{"compound": "H-terminated Si(110)", "system": "reaction SnCl4(g) + H* → SnCl3* + HCl(g) (exchange with a surface group; the two bonds swap partners) at a surface Si atom, 1.25 nm² cell", "method": "RPBE//r2SCAN+rVV10", "remark": "not checked against measurements", "barrier height referenced to the adsorbed state [eV]": 2.22, "saddle-point energy relative to the separated reactants [eV]": 2.41, "activation energy of the reverse reaction starting from the adsorbed products [eV]": 1.99, "energetic span of the reaction path, desorption included (largest rise from any state to a later one) [eV]": 2.41}
{"compound": "a-SiO2 with an OH site density of 4.1 sites/nm²", "system": "reaction O-H* + InCp → O-In* + CpH (InCp = (cyclopentadienyl)indium), 1.45 nm² cell", "method": "HSE06-D3(BJ)//r2SCAN+rVV10", "remark": "r2SCAN+rVV10 missed its lab check on barriers; one patch of a glass that a learned potential made; the adsorbed and transition states count from slightly different forms of the surface; the slab has a lower form", "surface reaction barrier starting from the adsorbed state [eV]": 0.89}